Computed values

## glassy HfF$_4$, reaction Hf(acac)* + F* + Sn(acac)2(g) → Hf(acac)2* + SnF(acac)(g) at a top Hf atom (originally bonded to 6 F), surface area of 1.39 nm² per cell
ωB97M-V//r2SCAN+rVV10 results
remark: not checked against measurements; a state may be metastable; one site of one small amorphous model
reaction energy of the ligand's uptake: -0.64 eV

## tetragonal Hf$_{0.5}$Zr$_{0.5}$O$_2$ (P42/nmc), ε$_{xx}$ = ε$_{yy}$ = -2% referred to the polar phase's (001) plane, this phase's own lowest-energy orientation, one SQS realization, Hf$_{16}$Zr$_{16}$O$_{64}$
DFT (r2SCAN) results
remark: not checked against measurements
shortest edge of the pseudocubic cell: 4.950 Å
middle edge of the pseudocubic cell: 5.161 Å
longest edge of the pseudocubic cell: 5.232 Å

## fluorine-doped silicate glass (SiOF) with 7 at% F (Si$_{36}$F$_8$O$_{68}$ supercell), reaction Si-O + NH3 → Si-NH2 + H-O of one molecule with one Si-O bond, at one 1.63 Å bond selected for low transition-state and product energies, attacked Si coordinated by 4 O, leaving O by 2 Si, Si–O–Si angle 123°
PBE0-D3(BJ) on r2SCAN+rVV10 geometries results
remark: not checked against measurements; the glass is a bond-switching model; other bonds change too
energy of the molecule beside the bond before it reacts (relative to the free gas and the empty glass): -0.42 eV

## elementary step SiHCH3* + * → SiCH3* + H* on C54-TiSi2(111) with Si termination
RPBE//rev-vdW-DF2 results
remark: not checked against measurements
reaction energy (each species adsorbed separately): 0.08 eV

## amorphous multicomponent oxide with In, Ga and Zn cations in a mole ratio of 3:2:1, O atom (neighbours Ga at 1.82 Å (which has 4 O), Zn at 2.05 Å (4 O), Zn at 2.12 Å (5 O), In at 2.18 Å (5 O); 2.57 Å from the defect) at an O vacancy (charge 0; the missing O was bonded to 2 In and 1 Ga; nearest metals In at 1.7 Å, In at 1.8 Å, Ga at 2.4 Å, In at 3.0 Å and Ga at 3.4 Å)
r2SCAN ΔSCF results
remark: not checked against measurements; a learned potential made the glass
core-level O 1s binding-energy shift (relative to its element's mean in the defect-free film): 0.26 eV

## α-Al$_2$O$_3$, O–O defect pair (O$_{i}$–O$_{i}$), lowest formation energy configuration for each q
DFT (r2SCAN) results
remark: not checked against measurements
relaxation volume (charge +1, Fermi level at the valence band top): 20.2 Å³
relaxation volume (charge +1, Fermi level at the conduction band bottom): 28.2 Å³

## W [No. 229], H interstitial, at 1 bar H$_2$, assuming no compound formation
DFT (r2SCAN) results
log10 of the solubility in H atoms per host atom (100 °C): -16.5
log10 of the solubility in H atoms per host atom (400 °C): -10.4
log10 of the solubility in H atoms per host atom (800 °C): -7.7

## layered Ruddlesden-Popper perovskite Ba$_3$Sn$_2$O$_7$, cell relaxed at zero pressure
HSE06 on r2SCAN+rVV10 geometries results
remark: not checked against measurements
energy relative to 2 perovskite BaSnO3 + 1 rock-salt BaO: -476.0 meV per formula unit

## Si$_2$N$_2$O [No. 36], Al substituting for Si, net magnetization 2 μB (q = +1), 1 μB (q = 0)
DD-r2SCAN results
remark: from an extrapolated curve; such values missed their lab check
relaxation energy (charge +1, from the geometry of charge 0): 1.03 eV
Huang Rhys factor (charge +1, from the geometry of charge 0): 14

## Si dangling bond with three Si back-bonds in the near-interface region of Si(001) covered by Al$_2$O$_3$, 0.5 Å into the Si from interface 2, the lower (001) face of Si against Al2O3, total charge 0, reaction: Si• + H2 → Si-H + H
LC-ωPBE results
remark: one path at one site in one model; the released atom ends up bonded, not free; the same calculation in HSE06 missed its lab check
forward barrier: 0.96 eV
reverse barrier: 1.03 eV
reaction energy (final less initial state): -0.06 eV

## Si$_{0.5}$Ge$_{0.5}$(100)-(2×1) with the single dangling bond of every dimer atom passivated by H, band of the bend of GeH bonded to Ge and two Si (2 modes per cell) at the reacting site before the step Si-H* + Hf(NMe2)4 → Si-Hf(NMe2)3* + HNMe2, in-plane cell area of 1.2 nm²
DFT (PBEsol) results
remark: not checked against measurements; one random arrangement of the alloy; rough, from few k-points
infrared intensity (per cell, summed over both in-plane directions): 300 km/mol

## gas-phase reaction [AlEtCl2]2 → 2 AlEtCl2
a collision-limit estimate on ωB97M(2)//PBE0-D3(BJ) results
remark: not checked against measurements
log10 of an upper bound on the high-pressure rate constant in s⁻¹ (200 °C): 5.8
log10 of an upper bound on the high-pressure rate constant in s⁻¹ (300 °C): 8.3
log10 of an upper bound on the high-pressure rate constant in s⁻¹ (400 °C): 10.0

## silicon (100) surface, 2×1 dimer reconstruction, with one hydrogen atom on each dimer atom, reaction Si-H* + GeCl4 → Si-GeCl3* + HCl, 1.18 nm² surface unit cell, gas-phase pressure of 10 Pa
transition-state theory on rev-vdW-DF2//r2SCAN+rVV10 results
remark: this method missed its lab check on sticking probabilities; other bonds change too; with estimated vibrations
log10 of the net rate per site in s⁻¹, ignoring competing reactions (150 °C): -12.5
log10 of the net rate per site in s⁻¹, ignoring competing reactions (250 °C): -9.8
log10 of the net rate per site in s⁻¹, ignoring competing reactions (350 °C): -8.0
log10 of the net rate per site in s⁻¹, ignoring competing reactions (450 °C): -6.7

## the reaction C2H5* + O* → CH3CH* + OH* on Pt(111)
RPBE//rev-vdW-DF2 results
activation barrier from the separately adsorbed reactants: 1.37 eV

## the gas-phase reaction ZrCl3(NHiPr) → ZrHCl3 + HN=CMe2
ωB97M(2)//PBE0-D3(BJ) results
remark: not checked against measurements
reaction enthalpy at 298 K: 219.4 kJ/mol

## clean amorphous InGaZnO$_4$, C atom (bonded to 3 H and N; one of 2 alike) of intact adsorbed SiMe3(NMe2), adsorbed at a surface density of 0.86 × 10¹⁴ per cm²
PBEsol ΔSCF on r2SCAN+rVV10 geometries results
remark: not checked against measurements; one small patch, and a learned potential made the glass
core-level C 1s binding-energy shift (relative to C bonded to 3 H and N in gaseous SiMe3(NMe2)): 0.26 eV

## single-atom Hf on a suspended graphene sheet with a 4O-substituted divacancy rim
rev-vdW-DF2 on r2SCAN+rVV10 geometries results
remark: not checked against measurements; leaving the opening costs more
barrier to pass through the sheet from where it lands: 1.27 eV

## the reaction MoI* → Mo* + I* on Mo(110)
rev-vdW-DF2 results
remark: this method missed its lab check
activation barrier from the adsorbed reactant: 0.15 eV

## gas-phase reaction [BH2F]2 → 2 BH2F
a collision-limit estimate on ωB97M-V//PBE0-D3(BJ) results
remark: not checked against measurements
log10 of an upper bound on the high-pressure rate constant in s⁻¹ (200 °C): 11.8
log10 of an upper bound on the high-pressure rate constant in s⁻¹ (300 °C): 12.9

## O_i at the Σ5 (210)[001] STGB of CsCl-type RuAl, one impurity atom per 1.19 nm²
DFT (PBEsol) results
remark: not checked against measurements
Rice-Wang change in the work of separation per solute atom (negative if embrittling) (solute left where the cleavage finds it): -1.48 eV

## alpha-quartz GeO2 [P3121], vacancy of O next to a vacancy of O, charge +1, spin 1/2, about C1 symmetry, nucleus: O with 2 Ge at 1.73 to 1.77 Å, 3.55 Å from the atom with the most spin
r2SCAN on HSE06 geometries results
remark: this charge is never the stable one
quadrupole coupling eQVzz/h of ¹⁷O: -7.61 MHz
net spin on the atom (in its Voronoi cell): 0.022 electrons

## amorphous multicomponent oxide with In, Ga and Zn cations in a mole ratio of 5:1:3, In atom (bonded to 5 O; 3.97 Å from the defect) at an O vacancy (charge +2; the missing O was bonded to 1 Ga and 2 Zn; nearest metals Zn at 2.4 Å, Ga at 2.5 Å, Zn at 2.7 Å, Zn at 3.0 Å and Zn at 3.4 Å)
HSE06 on r2SCAN geometries results
remark: such values missed their lab check, which had only other elements; a learned potential made the glass; includes a lasting rearrangement of the glass
quadrupole coupling C_Q of ¹¹⁵In: 175 MHz

## the gas-phase reaction InMe3 + HF → InMe2F + CH4
ωB97M(2)//PBE0-D3(BJ) results
remark: not checked against measurements; the barrier from the reactants' complex may be much higher
activation enthalpy at 298 K (one step, from separated reactants): 4.9 kJ/mol

## an isolated pair of neutral Xe and Ir atoms, lowest electronic state found, head-on collision, by centre-of-mass energy
scalar-relativistic CCSD(T) results
remark: not checked against measurements
distance of closest approach (at 300 eV): 1.029 Å
distance of closest approach (at 1000 eV): 0.769 Å
distance of closest approach (at 3000 eV): 0.566 Å